DFT results

- lead at the Σ5 (210)[001] symmetric tilt grain boundary in fcc copper, on a Cu site at a distance of 1.7 Å from the grain boundary plane, 1 solute atom per 0.86 nm² of boundary: DFT (r2SCAN) (remark: this method missed its lab check) segregation energy from a substitutional site in bulk Cu (negative if bound) -0.85 eV